Ge2 Nb1 Ni1 Si2 (space group C2) | r²SCAN | electronic DOS in a window of about ±0.2 eV centered on the Fermi energy: 0.673 states/eV per atom
Al1 As2 Ga3 P2 (space group Cm), +0.75% uniaxial strain along [001] | GGA-PBE | energy relative to the unstrained structure: 0.448 meV/atom | tension-positive uniaxial stress: 0.865 GPa
Cd1 O2 Zn1 (space group P3m1), -1.5% biaxial strain in the (0001) plane, other dimensions held | GGA-PBEsol | energy relative to the unstrained structure: 5.131 meV/atom | mean in-plane normal stress in the tension-positive convention: -3.754 GPa
Cd1 Ga1 In1 S4 (space group P222) | PBEsol+D3(BJ) | CBM effective mass: 0.21 m0
C4 Ge1 Si5 (space group Imm2), -2% uniaxial strain along [010] | GGA-PBEsol | volume: 11.8 Å^3/atom
Al3 Ga1 Sr1 (space group Cmmm) | GGA-PBE | heat of formation: -0.30 eV per atom
Ti3VC2N2 (space group Cm), -3.6% biaxial strain in the (001) plane | GGA-PBEsol | electronic DOS in a window of about ±0.2 eV centered on the Fermi energy: 0.395 states/eV per atom | energy relative to the unstrained structure: 53.98 meV/atom | mean in-plane normal stress in the tension-positive convention: -27.02 GPa
Ge1 Se1, isolated sheet, +0.8% uniaxial strain in its plane, at right angles to a shortest lattice vector | GGA-PBE (remark: doubtful) | ionization potential: 6.05 eV
N2 Nb1 Ti1 (space group P4/mmm), +1.5% biaxial strain in the (001) plane | GGA-PBEsol | electronic DOS in a window of about ±0.2 eV centered on the Fermi energy: 0.478 states/eV per atom | average Fermi velocity: 7.646 10⁵ m/s | energy relative to the unstrained structure: 9.881 meV/atom | mean in-plane normal stress in the tension-positive convention: 10.58 GPa
cubic SrHfO3 (space group Pm-3m) | LDA | volume: 13.5 Å^3/atom
Ni2VSi (space group Pmm2) | r²SCAN | theoretical bandgap: 0.00 eV
2H-WSSe | r²SCAN+rVV10 | volume: 19.3 Å^3/atom